Within r2SCAN on r2SCAN+rVV10 geometries, a surface O atom (bonded to Si, and to Hf of the adsorbate; 0.2 Å above the adsorbate-free surface's top heavy atom) beside the adsorbed product of the step O-H* + Hf(MeCp)2Me(OMe) → O-Hf(MeCp)2(OMe)* + CH4 on SiO2(101) (α-cristobalite, single SiOH: 4.9 nm⁻²) (adsorbate coverage of 0.61 per nm²) (remark: the product may have lower forms) is found to have a net Bader charge of the oxygen atom in the ground state of -1.46 e and a final-state Bader charge of O, including the core-hole charge of -0.84 e.

Within r2SCAN meta-GGA, a vacancy of Hf next to interstitial H in monoclinic HfO2 (P21/c) (charge -3, atom: O with 1 H at 0.99 Å and 2 Hf at 2.07 to 2.15 Å, 1.0 Å from the defect) is found to have a net Bader charge on O in the ground state of -1.34 e and a Δq_Bader(O) relative to the pristine bulk of -0.05 e.